DFT results

formula  symmetry  method  result
Co2P2O7  P-1  r2SCAN+U  me* (DOS) 16 m_0; effective DOS Nc (T = 300 K) 1.6e+21 cm⁻³; separation between the lowest conduction band and the next one of the same spin 0.00 eV; hole mass 7.8 m_0; mdh* 10 m_0; NV (300 K) 8e+20 cm⁻³
CaHfAs2  R-3m, no. 166  DFT-r2SCAN  mean Ca Bader volume 13.6 Å^3; mean Hf Bader volume 14.3 Å^3; mean As Bader volume 31.6 Å^3